With r2SCAN+rVV10, we obtain for a Si atom (bonded to 2 F, and to 3 Ru of the surface) of intact adsorbed SiF2 on uncovered (0001) face of ruthenium (coverage = 0.99/nm2) a d_min(Si–F) of 1.59 angstrom, a maximum Si–F bond length of 1.62 angstrom, a minimum Si–Ru bond distance to the substrate of 2.36 angstrom, a maximum Si–Ru bond distance to the substrate of 2.83 angstrom and a height above the topmost non-hydrogen atom of the adsorbate-free surface of 1.9 angstrom.
Calculations on a Si atom (in F3Si; bonded to 3 F, and to C of the surface) of reacted SiF4 (split into CH3F3Si (with CH3 from the slab, with no bond to the surface) and F (on Si)) on α-cristobalite SiO2(101) with OSiMe3 and OH coverages of 2.4 and 2.4 nm⁻² (coverage = 0.61/nm2) with r2SCAN+rVV10 (remark: one of several forms of this termination; other products may be lower) yield a d_min(Si–F) of 1.58 angstrom, a maximum Si–F bond length of 1.59 angstrom, a d(Si–C_surf) of 1.82 angstrom and a height above the topmost non-hydrogen atom of the adsorbate-free surface of 0.4 angstrom.
With r2SCAN+rVV10, we obtain for a Si atom (in F3Si; bonded to 3 F, and to Ru of the surface) of reacted SiF4 (split into F3Si (on Ru) and F (on Al and Ru)) on bare RuAl (110) substrate (coverage = 1.00/nm2) (remark: other products may be lower) a d_min(Si–F) of 1.59 angstrom, a maximum Si–F bond length of 1.66 angstrom, a d(Si–Ru_surf) of 2.33 angstrom and a height above the topmost non-hydrogen atom of the adsorbate-free surface of 2.2 angstrom.